Simulation summary

| crystal | space group | system | method | remark | result |
|---|---|---|---|---|---|
| ordered Y₂CSe₀.₅S₀.₅ | No. 160 | 1 + 1 superlattice | DFT (r2SCAN) | - | volume per atom 20 Å³ per atom |
| AuAgSr₂Ba₂O₄F₂ | No. 12 | 4 + 4 superlattice | hybrid DFT (HSE06) | - | effective mass of electrons 1.36 m₀ |
| intermetallic CoAg₂NiAl₄ | No. 47 | - | hybrid DFT (HSE06) | - | net spin moment 0.1 μB per atom |
| zinc tungsten nitride ZnWN₂ | No. 186 | - | hybrid DFT (HSE06) | doubtful | theoretical band gap 0.4 eV |
| strontium lithium copper oxide SrLiCuO₂ | No. 115 | 2 + 2 superlattice | rSCAN | - | theoretical band gap 2.2 eV |
| Hf2CuPd | P21/m | 2 + 2 superlattice | DFT (r2SCAN) | - | DOS within ~0.4 eV of EF 0.507 states/eV per atom |
| intermetallic Sc₃Ru₂Fe | No. 65 | - | HISS | - | theoretical band gap 0.0 eV |
| ordered Ba₀.₅Ca₀.₅Si₂ | No. 191 | 1 + 1 superlattice | DFT (r2SCAN) | - | DOS within ~0.4 eV of EF 0.468 states/eV per atom |
| intermetallic VZnAlGa | No. 119 | 3 + 3 superlattice | PET-OMAD-S (machine-learned potential) | - | volume per atom 14 Å³ per atom |
| ordered Ta₂.₅Nb₂.₅Ru | No. 13 | 2 + 2 superlattice | DFT (r2SCAN) | - | mass density 12.68 g/cm³; ⟨dNN⟩ 2.779 Å; a 6.487 Å; length of lattice vector b 6.503 Å; c-axis length 10.31 Å; conventional unit cell angle β 108.8 deg |
| intermetallic TaTiCo₂ | No. 123 | 1 + 1 superlattice | MS-PBEl | doubtful | E_f -0.4 eV per atom |
| ordered Sc₀.₅Al₀.₂₅Ga₀.₂₅N | No. 6 | 2 + 2 superlattice | DFT (r2SCAN) | - | theoretical band gap 3.1 eV |
| ordered Co₂Zr₀.₅Ti₀.₅Si₂ | No. 59 | 2 + 2 superlattice | PET-OMat-S (machine-learned potential) | - | volume per atom 13 Å³ per atom |
| SnAsSe₃ | - | free-standing 2D crystal, two layers, turned 180°, Se over a deeper Se | HSE06+D3(BJ) | - | WF 5.2 eV |
| HgBeSi₂As₄ | No. 82 | - | M08-SO | - | theoretical band gap 3.5 eV |
| ordered RbSr₀.₅Ca₀.₅P | No. 115 | - | DFT-PBEsol | - | E_f -0.7 eV per atom |
| vanadium boride V₂B₃ | No. 63 | - | AM05 | - | DOS within ~0.4 eV of EF 0.395 states/eV per atom |
| intermetallic ScCoZn | No. 74 | - | DFT (r2SCAN) | - | volume per atom 15 Å³ per atom |
| TaMoRh2 | P4/mmm | 1 + 1 superlattice | SevenNet-l3i5 (machine-learned potential) | - | C44 75.28 GPa; Poisson's ratio (Voigt–Reuss–Hill average) 0.403; longitudinal wave speed cL in a polycrystal 5.198 km/s; transverse wave speed cT in a polycrystalline solid 2.097 km/s; ΘD (elastic) 284.4 K |
| niobium molybdenum boride NbMoB₄ | No. 191 | 1 + 1 superlattice | WC | - | DOS within ~0.4 eV of EF 0.403 states/eV per atom |
| intermetallic IrCd₂Sn₂ | No. 125 | 2 + 2 superlattice | DFT-PBEsol | - | E_f 0.0 eV per atom |
| Ni₃CoSe₂S₂ | No. 111 | 2 + 2 superlattice | PET-OMat-S (machine-learned potential) | - | E_f -0.3 eV per atom |
| IrSiP | No. 31 | - | DFT (r2SCAN) | - | volume per atom 15 Å³ per atom |
| intermetallic W₂CoNi | No. 139 | - | DFT-PBEsol | - | mass density 15.68 g/cm³; ⟨dNN⟩ 2.624 Å; a 3.734 Å; c-axis length 7.372 Å; mean W–neighbor distance (12 nearest neighbors) 2.629 Å |